At the r2SCAN with independent particles and HSE06's gap, at 589 nm level, orthorhombic perovskite barium titanate shows a birefringence at 589 nm, if that lies below the direct gap of 0.080 and a refractive index at 589 nm, if that lies below the direct gap of 2.28.

At the HSE06 hybrid DFT level, bismuth orthoborate (P2_1/c, No. 14) shows a lattice thermal conductivity along a at 300 K by the Boltzmann equation in HSE06 of 2.09 W/(m K), a lattice thermal conductivity along b at 300 K by the Boltzmann equation in HSE06 of 1.93 W/(m K), a lattice thermal conductivity along c at 300 K by the Boltzmann equation in HSE06 of 2.16 W/(m K), a free path beyond which half of the heat is carried at 300 K by the Boltzmann equation in HSE06 of 12.6 nm, a mean lattice thermal conductivity with one isotope of each element at 300 K by the Boltzmann equation in HSE06 of 2.00 W/(m K) and a share of the heat-carrying phonons' scattering that is by four-phonon collisions at 300 K by the Boltzmann equation in HSE06 of 16.6 %.

According to r2SCAN meta-GGA, a (111) slab of LiAg3O4 (P-1, No. 2) has a surface energy of 0.74 J/m2.

According to Boltzmann equation in the hybrid HSE06, YSbO4 (P-1, No. 2) has a share of the lattice thermal conductivity that is tunnelling between modes at 300 K by the Boltzmann equation in HSE06 of 8.00 %, a ratio of the best direction's lattice thermal conductivity to the worst's at 300 K by the Boltzmann equation in HSE06 of 1.45, a lattice thermal conductivity in its worst direction at 300 K by the Boltzmann equation in HSE06 of 4.30 W/(m K), a mean width of the phonons, as a share of their frequency, at 300 K by the Boltzmann equation in HSE06 of 1.50 % and a mean lattice thermal conductivity in HSE06 at 300 K of 5.48 W/(m K).